PBEsol ΔSCF on r2SCAN+rVV10 geometries gives an S atom (in CH3O3S, which has no bond to the surface; bonded to 3 O and C; accepting an H bond from O) of reacted MeSO3H (split into CH3O3S (with no bond to the surface) and H (on O)) on TiN(111), with a full layer of O in the places of the next N, and H on one O in three (coverage 1.08 per nm²) (remark: not checked against measurements; an idealized termination; other products may be lower; the hole is probably overscreened in this small cell) a core-level S 2p3/2 binding-energy shift (relative to S bonded to 3 O and C in gaseous MeSO3H, after adding the adsorbate-free surface's work function) of -2.82 eV.
transition-state theory on optB88-vdW//r2SCAN+rVV10 gives the reaction O-H* + CoCp2 → O-Co(C5H5)* + CpH (CoCp2 = bis(cyclopentadienyl)cobalt) on Cu native-oxide surrogate, Cu2O(100) with 5.6 bridging OH per square nanometer (1.43 nm² periodic slab, gas held at 10 Pa) (remark: not checked against measurements; its electronic state is in doubt) a log10 of the rate constant of desorption of the gaseous product in s⁻¹ (250 °C) of 12.3.
RPBE predicts that Co vacancy (Va(Co)) diffusion in alpha-cobalt metal (path: a nearest-neighbour hop in the basal plane) (remark: this method missed its lab check) has a migration barrier at a hydrostatic volume change of -1.5% of 0.868 eV, a migration barrier at a hydrostatic volume change of +1.5% of 0.808 eV, a migration barrier at -2% biaxial strain in the (001) plane of 0.883 eV, a migration barrier at +2% biaxial strain in the (001) plane of 0.765 eV, a migration barrier at -1% strain under uniaxial stress along [100] in the most favourable orientation of 0.794 eV and a migration barrier at +1% strain under uniaxial stress along [100] in the most favourable orientation of 0.801 eV.
HSE06 on r2SCAN geometries gives an O atom (bonded to 2 In, 1 Ga and 1 Zn; 3.94 Å from the defect) at an O vacancy (charge 0; the missing O was bonded to 1 In and 2 Ga; nearest metals Ga at 1.4 Å, Ga at 1.7 Å, In at 2.3 Å, Ga at 3.5 Å and Zn at 3.6 Å) in amorphous In-Ga-Zn oxide (In:Ga:Zn = 2:3:1) (remark: such values missed their lab check; a learned potential made the glass; the sign means little, as η is near 1) a quadrupole coupling C_Q of ¹⁷O of -2.36 MHz.
r2SCAN ΔSCF on r2SCAN+rVV10 geometries predicts that a surface O atom (bonded to 3 Zr; 1.8 Å below the surface's top heavy atom; one of 4 alike) of fluorinated m-ZrO2(001) with 7.5 bridging F/nm² (remark: its lab check passed, but had no case like this) has a core-level O 1s binding energy (from the vacuum level, calibrated to one measured line) of 536.08 eV, a core-level O 1s binding-energy shift (relative to the substrate's own line) of -0.04 eV, an initial-state part of the O 1s shift (relative to the substrate's own line) of -0.24 eV and a final-state (screening) part of the O 1s shift (relative to the substrate's own line) of 0.20 eV.
rev-vdW-DF2 gives the formation of CH3C* and adsorbed atomic carbon from CH3CC* on Al-terminated gamma-TiAl(110) (remark: not checked against measurements) a reaction energy (each species adsorbed separately) of 0.10 eV.
HSE gives interstitial vanadium diffusion in α-germanium (path: the lowest for long-range travel, charge +1) (remark: a doubtful electronic state; the same calculation in r2SCAN missed its lab check) a migration volume (positive if pressure raises the barrier) of 8.1 Å³, a slope of the migration barrier with tensile biaxial strain in the (001) plane (minimum over orientations) of -49 meV/%, a slope of the migration barrier with tensile biaxial strain in the (001) plane (maximum over orientations) of -47 meV/%, a slope of the migration barrier with tensile strain under uniaxial stress along [110] (minimum over orientations) of -40 meV/% and a slope of the migration barrier with tensile strain under uniaxial stress along [110] (maximum over orientations) of -8 meV/%.
LAK ΔSCF on r2SCAN geometries predicts that a Zn atom (neighbours O at 1.89, 1.90 and 1.90 Å; nearest metal Zn at 3.06 Å; 2.28 Å from the defect) at an O vacancy (charge +2; the missing O was bonded to 2 In and 2 Zn; nearest metals Zn at 2.3 Å, In at 2.6 Å, Zn at 2.8 Å, In at 2.8 Å and Ga at 3.1 Å) in amorphous In-Ga-Zn oxide (In:Ga:Zn = 5:1:3) (remark: not checked against measurements; a learned potential made the glass; includes a lasting rearrangement of the glass; without the cell's charged background, about 0.2 eV higher per unit of positive charge) has a core-level Zn 2p binding-energy shift (relative to its element's mean in the defect-free film) of 1.22 eV.
HSE06 on r2SCAN+rVV10 geometries gives the 180° domain boundary on (31-40) in wurtzite ZnO (IDB* with kinks 3.5 u.c. apart, migration step = shift of the existing kinks, +3% biaxial strain ⊥ c) (remark: not checked against measurements; small changes of the gap are unreliable) a calculated band gap (of a single domain, on the supercell's k-mesh) of 2.51 eV, a calculated band gap (with the walls, on the supercell's k-mesh) of 2.51 eV, a valence band edge relative to a single domain's of 0.02 eV and a conduction band edge relative to a single domain's of 0.01 eV.
optB88-vdW//rev-vdW-DF2 predicts that CCCH(O)O(ads) → HCOO(ads) + C2(ads) on Mo(321) (remark: not checked against measurements) has a reaction energy (each species adsorbed separately) of -0.43 eV.
BEEF-vdW on rescaled rev-vdW-DF2 geometries gives one oxygen atom replacing a host atom 5.2 Å beneath the (100) face of ferromagnetic nickel (optimized geometry has O off its nominal site) (remark: the same calculation in rev-vdW-DF2 missed its lab check on pure metals) a substitution energy (O taken from gaseous H2O minus H2, Ni returned to ferromagnetic solid Ni) of 3.03 eV.
r²SCAN gives an O atom (bonded to 2 Ga and 1 Zn; to 2 Ga and 2 Zn without the defect; 3.83 Å from the defect) at interstitial H (charge +1; as a hydroxyl; nearest metals Ga at 2.4 Å, Ga at 2.4 Å, Ga at 2.9 Å, Ga at 3.1 Å and Ga at 3.7 Å) in amorphous Ga-Zn oxide (Ga:Zn = 1:1) (remark: not checked against measurements; a learned potential made the glass; without the cell's charged background, about 0.2 eV higher per unit of positive charge; with the core hole its sign may differ) an initial-state O 1s binding-energy shift (relative to its element's mean in the defect-free film) of 0.41 eV and an initial-state O 1s binding-energy shift (relative to the same atom without the defect) of 0.02 eV.
transition-state theory with Eckart tunneling on ωB97M-V//ωB97X-D3(BJ) predicts that the gas-phase reaction Ir(Me-amd)(CO)2 + SiH4 → IrH(Me-amd)(SiH3)(CO)2 (Me-amd: N,N'-dimethylacetamidinate) (remark: this method missed its lab check on rates; may be far slower at low pressure) has a log10 of the reaction probability per collision (100 °C, high-pressure limit) of -11.1, a log10 of the reaction probability per collision (200 °C, high-pressure limit) of -9.7, a log10 of the reaction probability per collision (300 °C, high-pressure limit) of -8.8 and a log10 of the reaction probability per collision (400 °C, high-pressure limit) of -8.2.
PBE0-D3(BJ) gives the gas-phase reaction Ti(OiPr)4 + H2O → Ti(OH)(OiPr)3 + iPrOH (remark: not checked against measurements; the saddle lies below the separated products; the barrier from the reactants' complex may be much higher) an activation enthalpy at 298 K (one step, from separated reactants) of 13.1 kJ/mol and an activation entropy at 298 K and 1 bar (one step, from separated reactants) of -155 J/(mol K).
PBE0-D3(BJ)/SMD//B3LYP-D4 with no outer waters and a literature proton hydration energy gives the loss of H⁺ from [TiCl(OH)(H2O)4]²⁺ to form [TiOCl(H2O)4]⁺ in aqueous solution (remark: the same calculation in ωB97M-V/SMD missed its lab check; the method's mean absolute error on like measurements is 4.1 log units) a pKa at 25 °C of -9.1.
HSE predicts that a substitutional Hg impurity at the Si site in β-trisilicon tetranitride (space group P63/m, hexagonal) (most favourable atomic arrangement for each defect charge) (remark: the supercell may bias an open shell's anisotropy; not checked against measurements) has a change in formation energy at a hydrostatic volume change of -1.5% (charge -1, Fermi level at the valence band top) of 368 meV, a change in formation energy at a hydrostatic volume change of +1.5% (charge -1, Fermi level at the valence band top) of -366 meV, a change in formation energy at -2% biaxial strain in the (001) plane (charge -1, Fermi level at the valence band top) of 646 meV, a change in formation energy at -1% strain under uniaxial stress along [100] in the most favourable orientation (charge -1, Fermi level at the valence band top) of 7 meV and a change in formation energy at +1% strain under uniaxial stress along [100] in the most favourable orientation (charge -1, Fermi level at the valence band top) of -179 meV.
DD-r2SCAN predicts that interstitial O next to interstitial O in bixbyite In2O3 (space group Ia-3) (in its lowest form at each charge) (remark: not checked against measurements) has a lowest principal value of the elastic dipole (positive if it expands the crystal) (charge 0) of 12.8 eV, a middle principal value of the elastic dipole (positive if it expands the crystal) (charge 0) of 19.3 eV and a highest principal value of the elastic dipole (positive if it expands the crystal) (charge 0) of 23.0 eV.
r²SCAN gives an O atom (bonded to 2 In and 2 Zn; 3.11 Å from the defect) at an O vacancy holding one H (charge -1; as H on metal; the missing O was bonded to 1 In and 2 Zn; nearest metals Zn at 1.9 Å, In at 2.2 Å, Zn at 2.4 Å, Ga at 3.0 Å and Zn at 3.5 Å) in amorphous InGaZnO4 (remark: not checked against measurements; a learned potential made the glass; metals trap two of the electrons, and in HSE06 such forms are almost never as stable as charge +1; without the cell's charged background, about 0.2 eV higher per unit of positive charge; with the core hole its sign may differ) an initial-state O 1s binding-energy shift (relative to its element's mean in the defect-free film) of -0.36 eV and an initial-state O 1s binding-energy shift (relative to the same atom without the defect) of -0.08 eV.
ωB97M-V//ωB97X-D3(BJ) predicts that the gas-phase dissociative ionization e⁻ + Ti(OEt)3 → Ti(OEt)2 + OEt⁺ (rearranged) + 2 e⁻ (remark: not checked against measurements) has a thermochemical threshold energy at 0 K of 10.81 eV.
TASK predicts that a-Al2O3/a-InGa3Zn2O8 interface with a nearby oxygen vacancy (0.3 Å from interface 1 on the amorphous InGa3Zn2O8 side) (remark: one site in one model; the glass itself may hold the carrier; includes a wider rearrangement of the stack; a lower structure may be missing; the same calculation in HSE06 missed its lab check) has a transition level above valence band of amorphous InGa3Zn2O8 (+2/0) of 1.86 eV.
RPBE-D3//r2SCAN+rVV10 gives N,N'-diisopropyl-N'',N''-dimethylguanidine adsorbed on α-cristobalite SiO2(101) with 4.9 single silanols per nm² (adsorbed as the whole molecule, 0.61 per square nanometre) (remark: the same calculation in r2SCAN+rVV10 missed its lab check; at best metastable, as a reacted form is lower in r2SCAN+rVV10) an adsorption energy (negative if bound) of -1.16 eV.
r²SCAN predicts that a Zn atom (bonded to 4 O; 2.48 Å from the defect) at interstitial H (charge -1; as a hydroxyl; nearest metals Zn at 2.4 Å, Zn at 2.5 Å, In at 2.5 Å, Zn at 2.5 Å and In at 2.9 Å) in amorphous oxide with a metal composition of In:Ga:Zn = 5:1:6 (remark: not checked against measurements; a learned potential made the glass; metals trap two of the electrons, and in HSE06 such forms are almost never as stable as charge +1; includes a lasting rearrangement of the glass; without the cell's charged background, about 0.2 eV higher per unit of positive charge; with the core hole its sign may differ) has an initial-state Zn 1s binding-energy shift (relative to its element's mean in the defect-free film) of 0.35 eV and an initial-state Zn 1s binding-energy shift (relative to the same atom without the defect) of 0.43 eV.
r²SCAN gives a substitutional Y impurity at the B site in c-boron nitride (neutral charge state) a distance from Y to N (the 4 nearest N) of 1.98 Å and a stretching force constant between Y and N (the 4 nearest N) of 25.8 eV/Å².
HSE06 on r2SCAN geometries gives a Ga atom (bonded to 5 O; to 4 O without the defect; 2.58 Å from the defect) at interstitial H (charge -1; as a hydroxyl; nearest metals Ga at 2.5 Å, Ga at 2.6 Å, Zn at 2.6 Å, In at 2.8 Å and Ga at 2.8 Å) in amorphous oxide with a metal composition of In:Ga:Zn = 1:2:1 (remark: such values missed their lab check; a learned potential made the glass; it may ionize in a larger cell; metals trap two of the electrons, and in HSE06 such forms are almost never as stable as charge +1; the sign means little, as η is near 1) a quadrupole coupling C_Q of ⁷¹Ga of 16.7 MHz.
r²SCAN gives a freestanding [010]-oriented nanowire, 1 nm in diameter, of nickel monosilicide (NiSi) (space group Pnma, orthorhombic) (22 atoms/cell, cell formula Ni11Si11) a mean change in bond length on relaxing from the ideal cut of -1.9 % and a largest distance between nuclei across the wire of 8.5 Å.
LAK on r2SCAN geometries predicts that an O atom (bonded to 1 In and 2 Ga; 3.83 Å from the defect) at an O vacancy holding two H (charge +2; as one H on metal and a hydroxyl; the missing O was bonded to 3 In; nearest metals In at 1.8 Å, In at 2.2 Å, In at 2.3 Å, In at 3.7 Å and In at 3.7 Å) in amorphous In-Ga-O with In:Ga = 3:1 (remark: such values missed their lab check; a learned potential made the glass) has a quadrupole coupling C_Q of ¹⁷O of 5.38 MHz.
ωB97M-V/C-PCM//B3LYP-D4 predicts that the aqueous cleavage of the Hf-O bond of Hf(OH)3-OHf(OH)3 (a cluster model of HfO2) by NH3 (3 further explicit waters, etchant at 1 mol/L, a path on which the metal first binds the new group) (remark: this method missed its lab check; the change with temperature is unreliable; the metal has fewer neighbors than in many solids, so may react far more easily than its film; the metal may hold too few waters; ωB97M-V's barriers on metals are below measured ones; forms with a further bridge, which can be much lower, were left out) has a log10 of the Eyring rate per bond in s⁻¹ (80 °C, 1 mol/L of etchant) of 1.0.
r2SCAN+rVV10 predicts that w-BeO:Mg with Mg at 25% of cation sites (fully relaxed Be36Mg12O48 supercell, one special quasi-random structure) (remark: not checked against measurements) has a longitudinal sound speed along c at open circuit of 10.52 km/s.
one-shot HSE06 on r2SCAN+rVV10 orbitals and geometries gives a free-standing (001) film of 6 cation layers cut from α-PbO2-type (Pbcn) GeO2 (indexed on a 4.3 × 5.3 × 4.8 Å cell, bare) (remark: not checked against measurements) a surface energy (mean of both faces) of 1.31 J/m2, an energy relative to the bulk rutile (P42/mnm) phase of 426.9 meV per cation and an energy of the crystal that it was cut from relative to the bulk rutile (P42/mnm) phase of 115 meV per cation.
PBE0-D3(BJ)//ωB97X-D3(BJ) predicts that the gas-phase dissociation SiMe3(NH2) → SiMe2(NH2) + CH3 (remark: not checked against measurements) has a bond dissociation energy at 0 K of 3.73 eV.
r2SCAN-D4//ωB97X-D3(BJ) gives the gas-phase abstraction MoBr4 + CH3 → MoBr3 + CH3Br (remark: the same calculation in ωB97M-V missed its lab check on transition metals' reaction enthalpies) a reaction enthalpy at 298 K of 18.6 kJ/mol.
HSE predicts that a substitutional Cu impurity at the Ga site in β-gallium sesquioxide (charge 0, spin 1, on the Ga site with 6 O at a mean 2.00 Å, about Cs symmetry, nucleus: Ga with 6 O at 1.94 to 2.08 Å, 3.04 Å from the atom with the most spin, mean of 2 alike) has a quadrupole coupling eQVzz/h of ⁶⁹Ga of 11.0 MHz, a field-gradient asymmetry η of 0.16, a net spin on the atom (in its Voronoi cell) of -0.001 electrons, a net s spin on the atom (in its PAW sphere) of -0.002 electrons, a net p spin on the atom (in its PAW sphere) of -0.001 electrons and a net d spin on the atom (in its PAW sphere) of 0.001 electrons.